## TaAgO3 in C2/m, at a pressure of 1.5 GPa
r²SCAN-L results
me*: 0.53 m0